| formula | case | method | anion relaxation energy (E_relaxed − E_neutral geometry) [eV] |
|---|---|---|---|
| gaseous WCl5(NiPr2) | name: pentachloro(diisopropylamido)tungsten | ωB97M-V//ωB97X-D3(BJ) | -0.20 |